First-principles data

We ran transition-state theory on ωB97M-V//r2SCAN+rVV10 on the reaction N-H* + SiMe3(NEt2) → N-SiMe3* + HNEt2 (SiMe3(NEt2) = (diethylamino)trimethylsilane) on amorphous Si3N4 with 4.3 NH2 and 4.3 NH per 100 Å² of surface (1.16 nm² slab cell, gas phase at 10 Pa) (remark: r2SCAN+rVV10 missed its lab check on sticking probabilities; its edge-sharing tetrahedra may be unusually reactive; one patch of a glass that a learned potential made; the slab has a lower form) and found that its activation energy of the reaction from the adsorbed state, from the local Arrhenius slope at 250 °C is 1.55 eV, its log10(k/s⁻¹) from the adsorbed state at 250 °C is -4.3, its log10 of the reverse rate constant in s⁻¹ at 250 °C is -6.0 and its log10 of the reactive sticking coefficient at 250 °C is -14.6.

When the reaction Si-H* + aniline → Si-NHPh* + H2 on α-cristobalite SiO2(101) (Si-H coverage 4.9 nm⁻²) (1.63 nm² slab cell, gas phase at 10 Pa) is calculated with transition-state theory on optB88-vdW//r2SCAN+rVV10 (remark: r2SCAN+rVV10 missed its lab check on sticking probabilities), the activation energy of the reaction from the adsorbed state, from the local Arrhenius slope at 250 °C is 1.82 eV, the log10(k/s⁻¹) from the adsorbed state at 250 °C is -5.6, the log10 of the reverse rate constant in s⁻¹ at 250 °C is -12.6 and the log10 of the reactive sticking coefficient at 250 °C is -17.6.

We ran transition-state theory on r2SCAN+rVV10 on the reaction Hf(NMe2)4 → C8H23HfN4* + H* (by C-H scission; Hf(NMe2)4 = tetrakis(dimethylamido)hafnium) at a full inhibitor layer of acetylacetone (enol) (bound by Hacac → C5H7O2* + ½ H2; 2.7 per nm²), less one molecule per cell, on bare Co(0001) slab (1.47 nm² slab cell, gas phase at 10 Pa) (remark: not checked against measurements; with estimated vibrations) and found that its activation energy of the reaction from the adsorbed state, from the local Arrhenius slope at 250 °C is 0.52 eV, its log10(A / s⁻¹) for the reaction from the adsorbed state at 250 °C is 13.1, its log10(k/s⁻¹) from the adsorbed state at 250 °C is 8.1, its log10 of the reverse rate constant in s⁻¹ at 250 °C is 6.2 and its log10 of the reactive sticking coefficient at 250 °C is -8.3.

We ran transition-state theory on optB88-vdW//r2SCAN+rVV10 on the reaction Ru(dmbd)(CO)3 → Ru(CO)3* + dmbd* (Ru(dmbd)(CO)3 = tricarbonyl(2,3-dimethylbutadiene)ruthenium) at a full inhibitor layer of pyridine (bound by pyridine → C5H4N* + ½ H2; 4.5 per nm²) on bare TiN(100) (1.78 nm² cell, gas at 10 Pa) (remark: not checked against measurements; from a constrained structure, not a true saddle; its electronic state is in doubt; with estimated vibrations) and found that its activation energy of the reaction from the adsorbed state, from the local Arrhenius slope at 250 °C is 5.95 eV and its log10(k/s⁻¹) from the adsorbed state at 250 °C is -46.2.

When the reaction Hf(OtBu)4 → C16H35HfO4* + H* (by C-H scission; Hf(OtBu)4 = tetrakis(tert-butoxo)hafnium) at a full inhibitor layer of (dimethylamino)trimethylsilane (bound by SiMe3(NMe2) → SiC5H14N* + ½ H2; 2.0 per nm²) on bare W(110) slab (1.48 nm² slab cell, gas phase at 10 Pa) is calculated with transition-state theory on r2SCAN+rVV10 (remark: not checked against measurements; with estimated vibrations), the activation energy of the reaction from the adsorbed state, from the local Arrhenius slope at 250 °C is 1.47 eV, the log10(A / s⁻¹) for the reaction from the adsorbed state at 250 °C is 9.7, the log10(k/s⁻¹) from the adsorbed state at 250 °C is -4.4, the log10 of the reverse rate constant in s⁻¹ at 250 °C is 1.5 and the log10 of the reactive sticking coefficient at 250 °C is -18.8.

We ran transition-state theory on r2SCAN+rVV10 on the reaction Hf(OiPr)4 → Hf(OiPr)3* + OiPr* (Hf(OiPr)4 = tetraisopropoxohafnium) at a full inhibitor layer of acetylacetone (enol) (bound by Hacac → C5H7O2* + ½ H2; 2.7 per nm²), less one molecule per cell, on bare Cu(111) slab (1.48 nm² slab cell, gas phase at 10 Pa) (remark: not checked against measurements; from a constrained structure, not a true saddle; the inhibitors move aside, over an unknown barrier; with estimated vibrations) and found that its activation energy of the reaction from the adsorbed state, from the local Arrhenius slope at 250 °C is 0.82 eV, its log10(A / s⁻¹) for the reaction from the adsorbed state at 250 °C is 13.1, its log10(k/s⁻¹) from the adsorbed state at 250 °C is 5.2 and its log10 of the site-normalised forward rate (s⁻¹) at 250 °C, reverse step neglected is -1.1.

We ran transition-state theory on rev-vdW-DF2//r2SCAN+rVV10 on the reaction toluidine → C7H8N* + H* (by C-H scission; toluidine = p-toluidine) on bare Ru(0001) (1.01 nm² cell, gas at 10 Pa) (remark: this method missed its lab check on sticking probabilities) and found that its activation energy of the reaction from the adsorbed state, from the local Arrhenius slope at 250 °C is 0.67 eV, its log10(k/s⁻¹) from the adsorbed state at 250 °C is 6.8, its log10 of the reverse rate constant in s⁻¹ at 250 °C is 6.5 and its log10 of the reactive sticking coefficient at 250 °C is 0.0.

We ran transition-state theory on HSE06-D3(BJ)//r2SCAN+rVV10 on the reaction [C4H9O3P]H* + MoO2Cl2 → [C4H9O3P]MoO2Cl* + HCl at a full inhibitor layer of butylphosphonic acid (bound by BuPO3H2 + OH* → PC4H10O3* + H2O; 3.3 per nm²) on amorphous HfO2 with 6.7 OH per 100 Å² of surface (1.19 nm² slab cell, gas phase at 10 Pa) (remark: not checked against measurements; an unconfirmed saddle; one patch of a glass that a learned potential made; with estimated vibrations) and found that its activation energy of the reaction from the adsorbed state, from the local Arrhenius slope at 400 °C is 0.84 eV, its log10(k/s⁻¹) from the adsorbed state at 400 °C is 7.0, its log10 of the reverse rate constant in s⁻¹ at 400 °C is 9.4 and its log10 of the reactive sticking coefficient at 400 °C is -5.3.